First-principles data

| crystal | space group | case | method | remark | binding energy (positive if they attract) [eV] |
|---|---|---|---|---|---|
| Cu | #225 | Mn-Si complex formed by replacing two Cu atoms with one Mn and one Si, supercell of 108 sites, pair distance 3.59 Å, ideal sites 3.57 Å apart, 4 shared host neighbours | RPBE on rescaled r2SCAN geometries | the same calculation in r2SCAN missed its lab check on indium's pairs in Cu and Ag | 0.001 |
| Ru | P63/mmc | Mn-N pair (Mn on Ru's site and interstitial N), 96-site supercell, 4.26 Å apart, sharing 1 host neighbour, N beside 6 Ru | PBEsol on rescaled r2SCAN geometries | not checked against measurements; the functionals find different magnetic states | 0.051 |
| Mo | Im-3m | Ta-H pair (Ta on Mo's site and interstitial H), 108-site supercell, 3.62 Å apart, sharing 1 host neighbour, H beside 4 Mo | RPBE on rescaled r2SCAN geometries | not checked against measurements | 0.017 |